When a (11-20) thin film of AlBaHSn (thickness: approx. 11 Å, indexing: ordered cell, substitution: F for outermost H) is calculated with WC, the IP is 3.66 eV.

When the wurtzite AlAs (11-20) surface (6.0 Å slab) is calculated with r2SCAN meta-GGA, the IP is 5.74 eV. Experiment gives AlAs (F-43m) an ionisation energy of 6 eV.

When the GeO<sub>4</sub>Sn (001) surface (space group Pmmm) (9.8 Å slab) is calculated with BEEF-vdW, the IP is 7.00 eV.

When a 2D form of BaBi<sub>2</sub>F<sub>12</sub> (space group P-1) (1L) is calculated with r2SCAN+D4, the IP is 11.09 eV.

We ran r2SCAN meta-GGA on the CdMg<sub>2</sub>S<sub>4</sub>Zn (010) surface (space group Cm) (8.0 Å slab) and found that its IP is 6.57 eV.

We ran r2SCAN meta-GGA on the (100) surface of BeCdSe2 (space group Pmn21) (9.7 Å film) and found that its IP is 6.14 eV.

We ran r2SCAN meta-GGA on the Br<sub>4</sub>Cs<sub>2</sub>Mg (100) surface (space group I4/mmm) (10.7 Å slab) and found that its IP is 5.62 eV.

We ran HSE06 hybrid DFT on the BiSe<sub>3</sub>Sn (010) surface (space group P2<sub>1</sub>/m) (8.1 Å slab) and found that its IP is 5.38 eV.